{"formula": "HfCo3Zn2", "sg": "P4/mmm", "case": "on the lattice of VCo3Zn2", "xc": "PBEsol", "lowest optical phonon frequency at Γ (imaginary shown as negative) [cm-1]": 113.0}
{"formula": "Ag₂BaSi₂", "sg": "I4/mmm, #139", "case": "+2% (110) biaxial strain, out-of-plane dimension fixed", "xc": "r²SCAN", "lowest optical phonon frequency at Γ (imaginary shown as negative) [cm-1]": 58.24}
{"formula": "Fe₂O₅Sr₃", "sg": "Immm, #71", "case": "P = 4 GPa", "xc": "r²SCAN", "lowest optical phonon frequency at Γ (imaginary shown as negative) [cm-1]": 89.47}
{"formula": "Co2HfSi2", "sg": "I4/mmm", "case": "+1% biaxial strain in the (110) plane", "xc": "PET-OMat-S (machine-learned potential)", "lowest optical phonon frequency at Γ (imaginary shown as negative) [cm-1]": 122.8}